Simulation summary

Task: estimate the r2SCAN meta-GGA result for C6 Nb5 W1 (P-6m2, hexagonal).
Answer: atomic volume 11.4 A^3/atom

Q: What does AM05 give for Ag2 Sb1 (Fm-3m, cubic)?
A: The atomic volume is 22.9 A^3/atom.

Task: estimate the PET-OMat-S (machine-learned potential) result for C3 Nb1 Si1 W1 (P3m1, trigonal) (+0.8% biaxial strain in the (10-10) plane).
Answer: atomic volume 12.7 A^3/atom

Q: What does r2SCAN meta-GGA give for YHfSbO6 (P312)?
A: The atomic volume is 13.2 A^3/atom.

Task: estimate the r2SCAN meta-GGA result for Al1 As3 N3 P1 (P3m1, trigonal).
Answer: atomic volume 17.7 A^3/atom

Task: estimate the mBEEF result for Cu1 Mg3 O4 (Pm-3m, cubic).
Answer: atomic volume 9.2 A^3/atom

Q: What does DFT-LDA give for Ag1 Cr1 Ni2 (P4/mmm, tetragonal) (at 10 GPa)?
A: The atomic volume is 11.3 A^3/atom.

Task: estimate the HSE06 hybrid DFT result for TlScF6 (R-3) (at 5 GPa).
Answer: atomic volume 13.5 A^3/atom

Q: What does r2SCAN meta-GGA give for Cr3 Ir2 Pt1 Zr6 (Cmmm, orthorhombic)?
A: The atomic volume is 17.7 A^3/atom.

Q: What does HSE06 hybrid DFT give for Ga3 In1 P2 Sb2 (Amm2, orthorhombic)?
A: The atomic volume is 25.8 A^3/atom.

Task: estimate the GGA-PBEsol result for Mg1 S2 Se2 Zn3 (Pm, monoclinic).
Answer: atomic volume 21.6 A^3/atom

Q: What does r2SCAN meta-GGA give for In1 N4 Sc3 (I4/mmm, tetragonal)?
A: The atomic volume is 11.8 A^3/atom.

Task: estimate the PET-MAD-S 1.6 (machine-learned potential) result for Au4 Ca1 Sr1 Y2 Zn4 (C2/m, monoclinic).
Answer: atomic volume 22.0 A^3/atom

Q: What does r2SCAN meta-GGA give for Hf2 La1 Na1 O6 (R3, rhombohedral)?
A: The atomic volume is 13.3 A^3/atom.

Task: estimate the MS-B86bl result for N3 Y1 Zr2 (I4/mmm, tetragonal).
Answer: atomic volume 12.9 A^3/atom

Task: estimate the rev-vdW-DF2 result for Ag1 Ta3 (Pm-3n, cubic).
Answer: atomic volume 17.7 A^3/atom